Computed values

a-SiO₂ with 4.1 surface OH sites per nm², band of the O-H stretch of hydrogen-bonded OH bonded to Si (one mode per cell) at the reacting site before the step O-H* + O-MoCl4* → (O)2MoCl3* + HCl (earlier: MoCl5 binds at O-H and loses Cl as HCl), in-plane cell area of 1.5 nm² by r²SCAN+rVV10 (remark: one small patch, and a learned potential made the glass) → avg. bond length (stretching bonds) 0.968 Å, Cartesian spring constant between the bonded atoms along the internuclear axis 47.1 eV/Å², H···O H-bond distance 2.11 Å